Calculated properties

Calculations on a neutral Si-site vacancy (site 1 of 2) in Cu2Si (#189) (27-atom cell) with DFT-LDA yield a density of states within about 0.4 eV of the Fermi energy of 0.266 states/eV per atom.
With HSEsol, we obtain for a film with its surfaces parallel to the (001) planes of C4NbZr4 (about 9 Å thick (on the ordered crystal's own axes)) a theoretical energy band gap of 0.00 eV.
With rVV10, we obtain for a 2D sheet of GaInSe3 (#11) (4 layers) a mean NN distance of 2.518 Å, a height difference Δz between the highest and lowest atoms of 18.18 Å and a mean interlayer d-spacing of 5.068 Å.
Calculations on CoHf5Zn4 (#123) with DFT (PBEsol) yield a ΔEf of -0.24 eV per atom.
Calculations on GaAl2As3 (Cmc21) with DFT (PBEsol) yield a bulk modulus K of 72 GPa.
Calculations on Ge on the P site (site 1 of 6) in Al3In4P6Sb (#1) (1 in 12) with DFT (PBEsol) yield a substitutional energy of 1.62 eV.
Calculations on a neutral Zn-on-Rh antisite (6-fold site) in SrRh2Zn2 (I4/mmm) (30-atom cell, from the pure elements) with r2SCAN+SOC (remark: doubtful: it includes the strain energy of another functional's geometry) yield a formation enthalpy of 0.03 eV.
Calculations on a neutral Ta-on-vanadium antisite defect in O4TaV (#12) (36-atom cell) with DFT (PBEsol) (remark: doubtful: it relaxed to a cell whose proportions differ from the given one's by over 8%) yield a total spin magnetic moment of the cell of 11.83 μB and a maximum spin magnetic moment on a single atom of 1.645 μB.